First-principles data

With SevenNet-0 (machine-learned potential), we obtain for AuCuSn8 (space group C222) (-0.5% uniaxial strain along [010]) an energy relative to the unstrained cell of 0.051 meV/atom and a uniaxial stress, positive in tension of -0.118 GPa.